reaction Rh(CH2CHCHCH2)(Cp)* → Rh(CH2CHCCH2)(Cp)* + H* on Rh(111) precovered with 12.7 H per nm², surface cell area 1.57 nm² by r2SCAN+rVV10//rev-vdW-DF2 (remark: the same calculation in rev-vdW-DF2 missed its lab check on clean surfaces' barriers; the barrier may be too high, as the path starts above the reactants' lowest state; the slab's lower magnetic state isn't used) -> TS energy vs. gas-phase reactant -0.67 eV
aqueous reaction HF + H10F2N4Si4 (SMILES F[Si]1(F)N[SiH2]N[SiH2]N[SiH2]N1) → SiF3(NHSiH2NHSiH2NHSiH2NH2), pure water as a continuum only, non-dissociated solutes at 1 mol/L by LC-ωPBE-D3(BJ)/SMD//B3LYP-D4 (remark: checked against only a few measurements; the continuum hydrates HF too weakly) -> Gibbs free energy of reaction at 25 °C -25.0 kJ/mol
pristine p(2×2)-reconstructed Ge(100) with buckled dimers, surface Ge atom (bonded to 3 Ge, and to Zn of the adsorbate; 0.4 Å below the adsorbate-free surface's top heavy atom; one of 2 alike) beside the adsorbed product of the step ZnEt* → Zn* + Et* (earlier: ZnEt2 dissociates at its bond to Et), adsorbed at an areal density of 0.78/nm² by r2SCAN on r2SCAN+rVV10 geometries (remark: the product may have lower forms) -> Bader atomic charge q(Ge) in the electronic ground state -0.12 e, net Bader charge of the core-ionized germanium atom, core-hole charge included -0.43 e, CLS_max − CLS_min for Ge 3d5/2 over like atoms (initial state) 0.13 eV
alpha-cristobalite SiO2 (101) surface carrying 4.9 × 10¹⁴ single silanols/cm², loss peak (mostly the O-H stretch of weakly hydrogen-bonded OH bonded to Si; the higher in wavenumber of 2 such) in the infrared difference spectrum (after less before, reacting groups only, field normal to the surface, 20 cm-1 line width) of the step O-H* + HfCp2Me2 → O-Hf(C5H5)2Me* + CH4, cell area 1.6 nm² by r2SCAN+rVV10 (remark: such values missed their lab check in r2SCAN+rVV10; the product may have lower forms) -> vibrational frequency in the harmonic approximation 3773 cm^-1
wurtzite AlN in P63mc, hexagonal, Mg-Zr pair (Mg_Al–Zr_Al), charge -1, spin 1/2, about Cs symmetry, nucleus: Mg with 4 N at 2.00 to 2.07 Å, part of the defect, 2.94 Å from the atom with the most spin by DD-PBE0 on HSE06 geometries -> ²⁵Mg quadrupolar coupling constant CQ 7.47 MHz, site spin magnetisation (Voronoi-cell integration) 0.020 electrons
zinc-blende-type Al0.67Sc0.33N alloyed with Zn and Ti at cation fractions of 2.08% and 2.08%, respectively, fully relaxed, single Al30Sc16TiZnN48 SQS by r2SCAN+rVV10 -> V/N_cation 23.39 Å^3
wurtzite GaN in P63mc, interstitial Ag, charge +2, spin 1/2, about Cs symmetry, nucleus: Ag with 5 N at 2.07 to 2.45 Å and 5 Ga at 2.35 to 2.57 Å, part of the defect, 2.07 Å from the atom with the most spin by PBEsol on HSE06 geometries (remark: transition-metal guests' couplings missed their lab check; the orbital term is left out, and may be large) -> isotropic ¹⁰⁷Ag hf constant -25.0 MHz, silver-107 anisotropic hyperfine interaction parameter b (with A∥ = a + 2b) -13.3 MHz
monoclinic HfO2, Ca-Cu pair (Ca_Hf–Cu_i), charge 0, spin 1/2, about C1 symmetry, nucleus: O with 1 Cu at 1.90 Å, 2 Hf at 2.05 to 2.13 Å and 1 Ca at 2.32 Å, 1.9 Å from the atom with the most spin by r2SCAN on HSE06 geometries -> eQV_zz/h at the ¹⁷O nucleus -3.87 MHz, site spin magnetisation (Voronoi-cell integration) 0.104 electrons